Computed values

Within PBE0-D3(BJ)//ωB97X-D3(BJ), the gas-phase dissociative electron attachment e⁻ + GaCl2(dmae) → GaCl(dmae)⁻ + Cl (dmae: 2-dimethylaminoethoxo) (remark: not checked against measurements) is found to have a reaction threshold energy from thermochemistry at 0 K of 2.61 eV.
Within PBE0-D3(BJ)//ωB97X-D3(BJ), the gas-phase dissociative electron attachment e⁻ + Mo(CO)2(PMe3) → Mo(CO)(PMe3)⁻ + CO (remark: not checked against measurements; a ground state's spin is unsure) is found to have a reaction threshold energy from thermochemistry at 0 K of 2.16 eV.
the dissociative attachment process e + IrH2Cl2 → H + IrHCl2⁻ in the gas phase was studied in CCSD(T)//ωB97X-D3(BJ) (remark: not checked against measurements), where its reaction threshold energy from thermochemistry at 0 K equals -0.24 eV.
the gas-phase dissociative electron attachment e⁻ + Zr(O)H → ZrO + H⁻ was studied in ωB97M-V//ωB97X-D3(BJ) (remark: not checked against measurements; a ground state's spin is unsure; spin-contaminated), where its reaction threshold energy from thermochemistry at 0 K equals 2.00 eV.
Within B2GP-PLYP-D3(BJ)//ωB97X-D3(BJ), the gas-phase dissociative electron attachment e⁻ + C5F10O → i-C3F7 + CF3CO⁻ (parent molecule: perfluoro(3-methyl-2-butanone)) (remark: not checked against measurements) is found to have a reaction threshold energy from thermochemistry at 0 K of 1.72 eV.
Within B2GP-PLYP-D3(BJ)//ωB97X-D3(BJ), the gas-phase dissociative electron attachment e⁻ + HfEtCl2 → HfCl2⁻ + C2H5 (remark: not checked against measurements) is found to have a reaction threshold energy from thermochemistry at 0 K of 1.56 eV.
Within r2SCAN-D4//ωB97X-D3(BJ), the AlOCl⁺ + Cl + 2e⁻ channel in electron ionization of gaseous AlOCl2 (remark: not checked against measurements) is found to have a reaction threshold energy from thermochemistry at 0 K of 13.27 eV.
the gas-phase dissociative electron attachment e⁻ + GaMe2(OiPr) → GaMe(OiPr)⁻ + CH3 was studied in ωB97M-V//ωB97X-D3(BJ) (remark: not checked against measurements), where its reaction threshold energy from thermochemistry at 0 K equals 1.68 eV.